| Crystal | Symmetry | Method | Remark | net magnetic moment μ [μ_B/atom] |
|---|---|---|---|---|
| triclinic Cs₃Fe₄(PO₄)₄ | P1, no. 1 | r2SCAN | the magnetic order is undecided | 0.01 |
| L21 Pd₂ZrIn | - | r2SCAN | - | 0.00 |
| hexagonal ZrTiTaB₆ (zirconium titanium tantalum boride) | P6̄m2, no. 187 | r2SCAN | - | 0.00 |
| tetragonal Ta₁₀O₇ (tantalum oxide) | I4/mmm, no. 139 | PBE | - | 0.00 |
| monoclinic CsIr(PO₄)₂ | C2/m, no. 12 | r2SCAN | - | 0.00 |
| trigonal Mg₆Zr₄As₅Se₅ | P3̄m1, no. 164 | LDA | - | 0.00 |
| monoclinic SrMnAs₂ (strontium manganese arsenide) | P2₁/m, no. 11 | r2SCAN | - | 0.00 |
| cubic La₃S₄ (lanthanum sulfide) | I4̄3d, no. 220 | PBE | - | 0.00 |
| tetragonal Mg₇Ni₂O₁₀ (magnesium nickel oxide) | P4/mmm, no. 123 | r2SCAN | - | 0.00 |
| orthorhombic ZrTiNi₂Si₂ (zirconium titanium nickel silicide) | Pmn2₁, no. 31 | PBE | - | 0.00 |
| cubic W₂Co₂₁B₆ (tungsten cobalt boride) | Fm3̄m, no. 225 | r2SCAN | the magnetic order is undecided | 0.85 |
| rhombohedral PtICl | R3̄m, no. 166 | r2SCAN+rVV10 | - | 0.00 |
| orthorhombic LiAcS₂ (lithium actinium sulfide) | P2₁2₁2₁, no. 19 | r2SCAN | - | 0.00 |
| cubic HfVF₆ (hafnium vanadium fluoride) | Fm3̄m, no. 225 | r2SCAN+U | - | 0.00 |
| orthorhombic barium diiodide | - | PBE | - | 0.00 |
| monoclinic Li₅GeP₃ | C2/m, no. 12 | r2SCAN+rVV10 | - | 0.00 |
| half-Heusler ThPtSn | - | r2SCAN | - | 0.00 |
| tetragonal Cs₂KLiBr₄ (cesium potassium lithium bromide) | P4₂/mcm, no. 132 | r2SCAN+rVV10 | - | 0.00 |
| CsPH2 | P21 | r2SCAN | - | 0.00 |
| tetragonal V₄OF₆ | P4/mmm, no. 123 | r2SCAN+U | - | 0.00 |
| triclinic LiCuTiBr₆ (lithium copper titanium bromide) | P1, no. 1 | r2SCAN+rVV10 | - | 0.00 |
| hexagonal Gd-Hg compound GdHg₅ | P6₃22, no. 182 | r2SCAN | - | 0.00 |
| rhombohedral KTlAl₂O₄ (potassium thallium aluminum oxide) | R3̄m, no. 166 | r2SCAN | - | 0.00 |
| monoclinic RbGa₃S₅ (rubidium gallium sulfide) | P2₁, no. 4 | r2SCAN | - | 0.00 |
| cubic scandium(III) phosphate | F4̄3m, no. 216 | r2SCAN | - | 0.00 |
| Ca3As2 | R-3c | r2SCAN+rVV10 | - | 0.00 |
| tetragonal CsBaP (cesium barium phosphide) | P4/nmm, no. 129 | r2SCAN | - | 0.00 |
| UNiGa3 | I4mm | r2SCAN | - | 0.00 |
| tetragonal Y-Sc-Cu-Zn compound YScCu₂Zn | P4₂/mnm, no. 136 | r2SCAN | - | 0.05 |
| orthorhombic La-Th-Al compound LaThAl₂ | Pmmn, no. 59 | PBEsol | - | 0.00 |
| monoclinic anhydrous magnesium sulfate | P2₁/c, no. 14 | r2SCAN | - | 0.00 |
| rhombohedral LaBiTe₃ (lanthanum bismuth telluride) | R3m, no. 160 | rev-vdW-DF2 | - | 0.00 |